ferroelectric lithium niobate in R3c, rhombohedral, Ni atom occupying a Nb lattice site (Ni_Nb) | r2SCAN (remark: this charge state isn't settled) | QTAIM charge of the Ni atom with the defect in the +3 charge state 1.60 e | QTAIM charge of the Ni atom with the defect in the +2 charge state 1.58 e | QTAIM charge of the Ni atom with the defect in the +1 charge state 1.58 e | QTAIM charge of the Ni atom with the defect in the -1 charge state 1.61 e | QTAIM charge of the Ni atom with the defect in the -2 charge state 1.52 e | QTAIM charge of the Ni atom with the defect in the -3 charge state 1.37 e